DFT results

DD-PBE0 on HSE06 geometries run on theta-Al2O3, aluminum vacancy adjacent to a nitrogen dopant on an oxygen site, defect charge -1, electron spin 1/2, Al site with 4 Al–O bonds averaging 1.77 Å and O site with 3 O–Al bonds averaging 1.79 Å, symmetry approx. C1 (remark: this charge is never the stable one) finished: net unpaired spin on all aluminum atoms combined = 0.03 electrons, net unpaired spin on all nitrogen atoms combined = 0.60 electrons, net unpaired spin on all oxygen atoms combined = 0.37 electrons